1. LaSc2Zn (P4/mmm): r²SCAN unscreened free-electron (Drude) plasma energy 3.74 eV, minimum unscreened plasma energy over polarizations 0.70 eV, first (lowest) plasmon energy 11.96 eV, LSPR quality factor −ε′/ε″ (λ = 633 nm) 0.08, solar absorptance of an opaque sample 38 %, daylight transmittance of a 10 nm film 20 %
2. Sn4Mg2Ba (Immm): r²SCAN unscreened free-electron (Drude) plasma energy 3.79 eV, minimum unscreened plasma energy over polarizations 3.03 eV, first (lowest) plasmon energy 11.77 eV, solar absorptance of an opaque sample 48 %, daylight transmittance of a 10 nm film 16 %, spectral width of the hyperbolic regime 0.01 eV
3. BaAg2Al6 (P4/mmm): r²SCAN unscreened free-electron (Drude) plasma energy 5.88 eV, minimum unscreened plasma energy over polarizations 3.36 eV, first (lowest) plasmon energy 12.09 eV, LSPR quality factor −ε′/ε″ (λ = 633 nm) 0.47, solar absorptance of an opaque sample 25 %, daylight transmittance of a 10 nm film 15 %
4. Y4NiRh3 (Pmmm): r²SCAN unscreened free-electron (Drude) plasma energy 4.64 eV, minimum unscreened plasma energy over polarizations 3.91 eV, first (lowest) plasmon energy 11.37 eV, LSPR quality factor −ε′/ε″ (λ = 633 nm) 0.47, solar absorptance of an opaque sample 40 %, daylight transmittance of a 10 nm film 45 %